First-principles data

gas-phase oxidative addition of CH₄ to CuI to form CuH(CH₃)I; transition-state theory with Eckart tunneling on PBE0-D3(BJ)//ωB97X-D3(BJ) (remark: the same calculation in ωB97M-V missed its lab check on rates; needs a change of spin, so may be far slower; may be far slower at low pressure; a path in another spin may be far faster); log10 of the high-pressure-limit rate constant (cm³ molecule⁻¹ s⁻¹) for the triplet pathway at 100 °C: -56.1; log10 of the high-pressure-limit rate constant (cm³ molecule⁻¹ s⁻¹) for the triplet pathway at 200 °C: -46.5; log10 of the high-pressure-limit rate constant (cm³ molecule⁻¹ s⁻¹) for the triplet pathway at 300 °C: -40.1; log10 of the high-pressure-limit rate constant (cm³ molecule⁻¹ s⁻¹) for the triplet pathway at 400 °C: -35.6
gas-phase ligand exchange Cu(dmap)2 + AlCl3 → Cu(dmap)Cl + Al(dmap)Cl2, dmap: 1-dimethylamino-2-propoxide; transition-state theory with Eckart tunneling on r2SCAN-D4//ωB97X-D3(BJ) (remark: not checked against measurements; in ωB97M-V at 300 °C it's limited by collisions, so only an upper bound; overstated, as the saddle lies below the reactants; the pair may be trapped as a complex); log10 k_HPL at 100 °C (k in cm³/molecule/s): -9.6; log10 k_HPL at 200 °C (k in cm³/molecule/s): -9.6; log10 k_HPL at 300 °C (k in cm³/molecule/s): -9.5; log10 k_HPL at 400 °C (k in cm³/molecule/s): -9.5
gas-phase reaction W(NH₂)₃Br₂ + NH₃ → W(NH₂)₄Br + HBr; transition-state theory with Eckart tunneling on PBE0-D3(BJ)//ωB97X-D3(BJ) (remark: the same calculation in ωB97M-V missed its lab check on rates; strong spin-orbit coupling is left out); log10 k_HPL at 100 °C (k in cm³/molecule/s): -18.9; log10 k_HPL at 200 °C (k in cm³/molecule/s): -17.2; log10 k_HPL at 300 °C (k in cm³/molecule/s): -16.3; log10 k_HPL at 400 °C (k in cm³/molecule/s): -15.7
gas-phase reaction W(CH₃O)Cl₄ + CH₃OH → W(CH₃O)₂Cl₃ + HCl; transition-state theory with Eckart tunneling on r2SCAN-D4//ωB97X-D3(BJ) (remark: the same calculation in ωB97M-V missed its lab check on rates; overstated, as the saddle lies below the reactants; strong spin-orbit coupling is left out); log10 k_HPL at 100 °C (k in cm³/molecule/s): -11.1; log10 k_HPL at 200 °C (k in cm³/molecule/s): -11.9; log10 k_HPL at 300 °C (k in cm³/molecule/s): -12.3; log10 k_HPL at 400 °C (k in cm³/molecule/s): -12.6
the gas-phase protolysis Hf(CH3O)4 + PH3 → Hf(CH3O)3(PH2) + CH3OH; transition-state theory with Eckart tunneling on PW6B95-D3(BJ)//ωB97X-D3(BJ) (remark: the same calculation in ωB97M-V missed its lab check on rates); log10 k_HPL at 100 °C (k in cm³/molecule/s): -28.2; log10 k_HPL at 200 °C (k in cm³/molecule/s): -24.9; log10 k_HPL at 300 °C (k in cm³/molecule/s): -22.7; log10 k_HPL at 400 °C (k in cm³/molecule/s): -21.1
gas-phase reaction W(CH₃O)₂F₄ + CH₃OH → W(CH₃O)₃F₃ + HF; transition-state theory with Eckart tunneling on PBE0-D3(BJ)//ωB97X-D3(BJ) (remark: the same calculation in ωB97M-V missed its lab check on rates); log10 k_HPL at 100 °C (k in cm³/molecule/s): -22.6; log10 k_HPL at 200 °C (k in cm³/molecule/s): -21.0; log10 k_HPL at 300 °C (k in cm³/molecule/s): -20.0; log10 k_HPL at 400 °C (k in cm³/molecule/s): -19.2
gas-phase reaction MoH2Cp2 + Si(NH2)(OSiH3)3 → MoH(NH2)Cp2 + SiH(OSiH3)3, second reactant: a molecular model of an amino group on oxide; surface modeled: silicon oxynitride; transition-state theory with Eckart tunneling on r2SCAN-D4//ωB97X-D3(BJ) (remark: not checked against measurements; part of the path wasn't followed, so the barrier may be higher); log10 k_HPL at 100 °C (k in cm³/molecule/s): -43.0; log10 k_HPL at 200 °C (k in cm³/molecule/s): -37.8; log10 k_HPL at 300 °C (k in cm³/molecule/s): -34.3; log10 k_HPL at 400 °C (k in cm³/molecule/s): -31.9
the gas-phase reaction Mo(MeCp)(CO)(NO) + C6H5OH → MoH(OC6H5)(MeCp)(CO)(NO), second reactant: a molecular model of a phenolic hydroxyl; surface modeled: an oxidised carbon mask, or a resist; transition-state theory with Eckart tunneling on PBE0-D3(BJ)//ωB97X-D3(BJ) (remark: not checked against measurements; overstated, as the saddle lies below the reactants); log10 k_HPL at 100 °C (k in cm³/molecule/s): -12.8; log10 k_HPL at 200 °C (k in cm³/molecule/s): -13.5; log10 k_HPL at 300 °C (k in cm³/molecule/s): -13.9; log10 k_HPL at 400 °C (k in cm³/molecule/s): -14.2